Computed values

reaction Mo(C6H6)* → Mo* + C6H6* on Mo(110) precovered with 4.5 CN per nm², 1.12 nm² cell by harmonic transition-state theory on r²SCAN+rVV10//rev-vdW-DF2 (remark: the same calculation in rev-vdW-DF2 missed its lab check on clean surfaces' barriers; the layer rearranges into a higher form than its reference, and a lower one may exist; only an estimate, as no saddle converged) -> log10 of the forward rate constant in s⁻¹ (200 °C) -14.8, log10 of the forward rate constant in s⁻¹ (300 °C) -10.0, log10 of the forward rate constant in s⁻¹ (400 °C) -6.5, log10 of the backward rate constant in s⁻¹ (300 °C, per site at unit coverages) -6.2